| formula | symmetry | case | theory | result | measured |
|---|---|---|---|---|---|
| Ag7Al | I4/mmm | (100) surface, 8.1 Å film | PBEsol | vacuum work function 4.48 eV | - |
| Rb<sub>2</sub>PdAgF<sub>6</sub> | I4/mmm | - | PBEsol | lattice parameter a 6.110 Å; unit-cell edge length c 8.640 Å | - |
| AgCu4Zn5 | P4/mmm | - | PBEsol | incompressibility 130 GPa | - |
| chalcopyrite CdGeP<sub>2</sub> | - | Cd-site Na, 1 in 10 | HSE06 | theoretical largest eigenvalue gap in the neighborhood of the Fermi level 1.665 eV; theoretical HOMO-LUMO energy gap ΔE<sub>HL</sub> 0.000 eV | undoped CdGeP2 (chalcopyrite, I-42d): band gap = 1.72 eV (298 K, direct) |